First-principles data

Calculations on Sr3RhSi (P4/nmm, tetragonal) with DFT (PBEsol) yield an energy of formation of -0.5 eV per atom.
Calculations on ordered MgCuGe0.5Si0.5 (P4mm, tetragonal) with phonons alone in r²SCAN, at 300 K yield a mean free path of electrons at 300 K in r2SCAN of 15.8 nm.
With HSE06+D3, we obtain for Mg2TeI2 (R-3m, rhombohedral) a net moment of 0.0 μB per atom.
Calculations on NbRhB (Pnma, orthorhombic) with r2SCAN meta-GGA yield an energy of formation of -0.6 eV per atom.
Calculations on Tl2As (P-62m, hexagonal) with DFT (PBEsol) yield an energy of formation of 0.1 eV per atom.
With r2SCAN meta-GGA, we obtain for Sr2Cl (P-3m1, trigonal) a calculated band gap of 0.0 eV.
With r²SCAN+rVV10, we obtain for ZnSe7 (C2, monoclinic) a net moment of 0.0 μB per atom.
With r²SCAN, from the Fermi surface, we obtain for eta-Hf3N2 (R-3m, rhombohedral) a mean plasma frequency of 3.56 eV.
Calculations on BaAgCuTe2 (P2_1/c, monoclinic) with r²SCAN+rVV10 yield a net moment of 0.0 μB per atom.
Calculations on LiZrSiAs (P4/nmm, tetragonal) with r2SCAN meta-GGA yield a resistivity at 300 K of 18 μΩ cm.
With HSE06 hybrid DFT, we obtain for AgLu2CuSe4 (P3m1, trigonal) an energy of formation of -1.4 eV per atom.
Calculations on NaBF4 (I4_1/a, tetragonal) with r²SCAN, of the electrons alone, at long wavelengths yield a refractive index of 1.351 and a birefringence of 0.001. Experimentally, NaBF4 (ferruccite) has a refractive index of 1.3012 (at 589 nm, orthorhombic).
With a learned potential, Reuss's bound at 300 K, on a structure that the potential relaxed and DFT didn't, we obtain for Ca2MgRh5Si2 (P4/mbm, tetragonal) a Reuss bulk modulus at 300 K by a learned potential of 112.9 GPa.
With r²SCAN+rVV10, we obtain for CsOH (Cmc2_1, orthorhombic) a volume of 18 Å³ per atom.
With r²SCAN+rVV10, we obtain for InAlSb2 (P3m1) an energy of formation of -0.2 eV per atom.
With r2SCAN meta-GGA, we obtain for HfMoP (I4/mmm, tetragonal) a net moment of 0.0 μB per atom.
With r2SCAN meta-GGA, we obtain for RbBO2 (R-3m, rhombohedral) a density of 2.43 g/cm³, an energy above competing phases of 177 meV/atom and a cohesive energy of 5.42 eV/atom.
With DFT (PBEsol), we obtain for SrMg2Cd (Fm-3m, cubic) a net moment of 0.0 μB per atom.
With a calculation of effective masses (r²SCAN on HSE06's structure, without spin-orbit coupling), we obtain for MgBe2P2 (P-3m1, trigonal) a mean hole mass in r2SCAN of 0.64 mₑ, a density-of-states mass of the electrons of 0.53 mₑ, an electron mass in the lightest direction of 0.26 mₑ, an electron mass in the heaviest direction of 0.38 mₑ, an electrons' distance to the next band at their edge of 5.00 eV and a density-of-states mass of the holes of 1.12 mₑ.
Calculations on CaB2O4 (C2/c, monoclinic) with r2SCAN meta-GGA yield a static permittivity of 7.
With r2SCAN meta-GGA, we obtain for SnAs3 (R-3m, rhombohedral) a plasma energy in r2SCAN of 3.88 eV, a resistivity at 300 K of a square wire 8 nm wide in r2SCAN of 45.2 μΩ cm, a phonon-limited resistivity at 77 K by Ziman's formula in r2SCAN of 5.24 μΩ cm, a rise of the phonon-limited resistivity with temperature at 300 K in r2SCAN of 0.35 % per K, a Drude lifetime of the electrons at 300 K in r2SCAN of 11.5 fs and a ratio of the highest to the lowest resistivity by direction of 1.64.
Calculations on CuBe2BS4 (P-42_1m, tetragonal) with r2SCAN meta-GGA yield a volume of 14 Å³ per atom.
With r2SCAN meta-GGA, we obtain for Zn2GaSbO6 (R3, rhombohedral) a mean electron mass of 0.25 electron masses.
Calculations on post-aragonite SrCO3 with HSE06 hybrid DFT yield a calculated band gap of 6.6 eV.
With r2SCAN meta-GGA, we obtain for ZnSc2Se4 (Pnma) an electronic permittivity of 8.06, a lowest optical vibration at Γ of 48 cm⁻¹ and a highest vibration at Γ, with the longitudinal shift of 318 cm⁻¹.
Calculations on ZrTeS2 (P21/m) with HSE06 hybrid DFT yield a calculated least direct gap of 0.82 eV.
With r2SCAN meta-GGA, we obtain for YGaSeO6 (P312) a net moment of 0.0 μB per atom.
Calculations on BaAg2P4 (Fddd, orthorhombic) with r²SCAN+rVV10 yield a density of 5.25 g/cm³, a cohesive energy of 3.71 eV/atom and a states at Fermi level of 0.081 per eV per atom.
With r²SCAN+rVV10, we obtain for ZnZr(BO3)2 (R-3) a net moment of 0.0 μB per atom.
Calculations on SrMgBiH (P3m1, trigonal) (temperature: 600, doping: 20) with r2SCAN meta-GGA yield a conductivity mass with 10²⁰ electrons per cm³ at 600 K of 0.31 mₑ, a complexity factor with 10²⁰ electrons per cm³ at 600 K of 7.1, a peak power factor with electrons at 600 K for 10 fs along the best axis of 70.6 μW/(cm K²), a conductivity mass with 10²⁰ holes per cm³ at 600 K of 0.54 mₑ, a complexity factor with 10²⁰ holes per cm³ at 600 K of 2.3 and a peak power factor with holes at 600 K for 10 fs along the best axis of 30.2 μW/(cm K²).
With r2SCAN meta-GGA, we obtain for K2TiO3 (Cmc2_1, orthorhombic) a calculated least direct gap of 4.48 eV.
Calculations on ZnGeN2 (Pmc2_1, orthorhombic) with r²SCAN, averaged at 300 K yield a mean hole mass of 0.91 mₑ.